First-principles data

crystal  system  functional  remark  initial-state Ga 1s binding-energy shift (relative to its element's mean in the defect-free film) [eV]  initial-state Ga 1s binding-energy shift (relative to the same atom without the defect) [eV]
amorphous Ga-Zn oxide (Ga:Zn = 5:1)  Ga atom (bonded to 4 O; 3.97 Å from the defect) at an O vacancy holding one H (charge +1; as H on metal; the missing O was bonded to 3 Ga and 1 Zn; nearest metals Ga at 1.7 Å, Ga at 2.1 Å, Ga at 2.3 Å, Zn at 2.8 Å and Ga at 3.5 Å)  r2SCAN  not checked against measurements; a learned potential made the glass; without the cell's charged background, about 0.2 eV higher per unit of positive charge; with the core hole its sign may differ  -0.07  0.16